Calculated properties

[r²SCAN+rVV10] a shorted capacitor of wurtzite Al0.67Sc0.33N (0001) between Al(111) electrodes, 8 cation planes thick, ordered alloy with zigzag chains of the rarer cation, fcc Al strained to fit the film, abrupt single-domain model, polarized from bottom to top, with one N vacancy in the layer of cation plane 5 from the bottom, one per 55 Å², neutral cell, planes counted from the interface that the polarization points away from (remark: not checked against measurements; an electrode reconstructed): local band energy relative to EF in cation plane 7, with the defect minus without = -0.29 eV, local band energy relative to EF in cation plane 8, with the defect minus without = -0.08 eV